Simulation summary

Within ωB97M-V//r²SCAN+rVV10, O2 on an amorphous SiO2 surface with an Si-CH3 density of 4.1 nm⁻² (coverage 0.69 per nm², reacted: CH3O2 (with CH3 from the surface, on Si)) (remark: not checked against measurements; one small patch, and a learned potential made the glass; other products may be lower) is found to have a reactive adsorption energy from the gas (negative if exothermic) of -1.81 eV.